Computed values

[r²SCAN+U] Cr3WO6 (R-3): net magnetic moment μ = 0.0 Bohr magnetons per atom
[r²SCAN+U] YNiCoO₄ (#62): net magnetic moment μ = 0.3 Bohr magnetons per atom
[DFT (r2SCAN)] Ga3O4 (C2/c): net magnetic moment μ = 0.0 Bohr magnetons per atom
[r²SCAN+rVV10] BaCr2Te4 (Pnma): net magnetic moment μ = 0.0 Bohr magnetons per atom
[DFT (r2SCAN)] Ba₃LaGaIr₂O₁₂ (#160) (remark: the magnetic order is undecided): net magnetic moment μ = 0.0 Bohr magnetons per atom
[DFT (r2SCAN)] ZrCo₂Ag (#51): net magnetic moment μ = 0.0 Bohr magnetons per atom
[r²SCAN+rVV10] AlSi₂Bi (#139): net magnetic moment μ = 0.0 Bohr magnetons per atom
[DFT (r2SCAN)] PdGa₂O₃ (#10) (remark: the magnetic order is undecided): net magnetic moment μ = 0.0 Bohr magnetons per atom
[DFT (r2SCAN)] LiBe₄P₃ (#166): net magnetic moment μ = 0.0 Bohr magnetons per atom
[DFT (r2SCAN)] Rh₆BeAl₅ (#123): net magnetic moment μ = 0.0 Bohr magnetons per atom
[DFT (r2SCAN)] NpN₂ (#225): net magnetic moment μ = 0.3 Bohr magnetons per atom
[DFT (r2SCAN)] MnInAl2 (P4/nmm) (remark: the magnetic order is undecided): net magnetic moment μ = 0.0 Bohr magnetons per atom
[DFT (r2SCAN)] SrCoPd (#11) (remark: the magnetic order is undecided): net magnetic moment μ = 0.6 Bohr magnetons per atom
[DFT (r2SCAN)] Ga₆Se (#53): net magnetic moment μ = 0.0 Bohr magnetons per atom
[DFT (r2SCAN)] AuScGeO₅ (#8): net magnetic moment μ = 0.0 Bohr magnetons per atom
[DFT (r2SCAN)] LaCr₂Fe₂Al₈ (#69): net magnetic moment μ = 0.3 Bohr magnetons per atom
[r²SCANh] Ag2VCO2F6 (P-1) (remark: the magnetic order is undecided): net magnetic moment μ = 0.0 Bohr magnetons per atom
[DFT (r2SCAN)] Li₂Mg₉Ni₄HfO₁₆ (#139): net magnetic moment μ = 0.0 Bohr magnetons per atom
[r²SCAN+U] NbW₃O₈ (#47) (remark: the magnetic order is undecided): net magnetic moment μ = 0.6 Bohr magnetons per atom
[r²SCAN+rVV10] Ca₃C₃Te (#187): net magnetic moment μ = 0.0 Bohr magnetons per atom
[DFT (r2SCAN)] MgAl3GeN5 (R3m): net magnetic moment μ = 0.0 Bohr magnetons per atom
[DFT (r2SCAN)] NiMo₂N₃ (#162): net magnetic moment μ = 0.1 Bohr magnetons per atom
[DFT (r2SCAN)] Mn₉Ga₄Al₃ (#123): net magnetic moment μ = 0.0 Bohr magnetons per atom
[r²SCAN+rVV10] CsMoO₃F (#100): net magnetic moment μ = 0.0 Bohr magnetons per atom